DFT results

- film of La(111) on Mg-terminated KMgF3(001) (cubic perovskite structure): r²SCAN+rVV10 (remark: this method failed its lab check) work of separation W_sep 0.74 J/m2, work of adhesion (lesser of the work of separation and twice the metal surface energy) 0.74 J/m2, contact angle (CA) 97 degrees